Calculated properties

[PBEsol ΔSCF on r2SCAN+rVV10 geometries] clean Cu(111) surface, Cl atom (bonded to Ta, and to Cu of the surface; one of 4 alike) of intact adsorbed TaCl5, surface concentration Γ = 1.14 nm⁻² (remark: not checked against measurements): ΔE_B(Cl 2p3/2) + Φ(adsorbate-free surface), relative to the average over 5 Cl bonded to Ta in gaseous TaCl₅ = -2.28 eV
[r²SCAN] SiC [P63mc], interstitial Na at the C core of the Frank partial of vacancy type, 4H polytype, Burgers vector 1/4[0001], line along ⟨11-20⟩, fault plane (0001), lowest core structure found, one defect per 12.3 Å of line (remark: not checked against measurements): +2/+1 charge-state transition energy at the dislocation core, referenced to the bulk valence band edge = 0.75 eV, +1/0 charge-state transition energy at the dislocation core, referenced to the bulk valence band edge = 1.16 eV, 0/-1 charge-state transition energy at the dislocation core, referenced to the bulk valence band edge = 1.64 eV
[optB86b-vdW] antiparallel CdI₂-type PbBr₂ bilayer sliding from AbC AcB to AbC BaC stacking, bottom-up stacking notation, uppercase anions (remark: the same calculation in r2SCAN+rVV10 missed its lab check; sensitive to the choice of valence shells): FK-model width of a shear domain boundary = 2.09 nm
[G0W0@r2SCAN + r2SCAN relaxation energies] monoclinic hafnia, W_Hf (remark: spin-orbit coupling matters here, and is left out; less sure for a partly filled d or f shell; a charge may not be stable; the host's gap may be too narrow; not converged with the cell's size; not checked against measurements): (-3/-4) charge transition level above the VBM = 5.69 eV